Calculated properties

- Sc5Pt2Au in Pbam: r2SCAN L* value 73, colour parameter a* 2, color parameter b* 10, CIELAB chroma C* 11
- ordered Mg0.625Zn0.375 in P6_3/mcm: r2SCAN L* value 95, colour parameter a* 0.00, color parameter b* 0.00, CIELAB chroma C* 0.00